| formula | case | theory | remark | result |
|---|---|---|---|---|
| isolated slab with 5 metal-atom layers built from bulk P21/c Hf0.5Zr0.5O2 in the (001) orientation | Hf and Zr in alternate planes, bare | one-shot HSE06 on r²SCAN+rVV10 orbitals and geometries | this method missed its lab check; the k-mesh can miss a band edge | ionisation energy (from the bulk band edge, face with the higher vacuum level) 8.46 eV; ionisation energy (from the bulk band edge, face with the lower vacuum level) 8.39 eV |
| unsupported (100) nanosheet comprising 6 cationic layers of orthorhombic Pbcn-ZrO2 | indexed on a 5.0 × 5.6 × 5.2 Å cell, at +3% biaxial strain, bare | HSE06 on r²SCAN+rVV10 geometries | this method missed its lab check; the Pbcn crystal isn't quite a minimum; the k-mesh can miss a band edge | ionisation energy (from the bulk band edge, mean of both faces) 8.63 eV |
| a free-standing (110) film of 12 cation layers cut from cubic (Fm-3m) HfO2 | bare, held to its symmetry | r²SCAN+rVV10 | the same calculation in HSE06 missed its lab check; keeps its phase only while its symmetry is held; the k-mesh can miss a band edge | ionisation energy (from the bulk band edge, mean of both faces) 5.57 eV |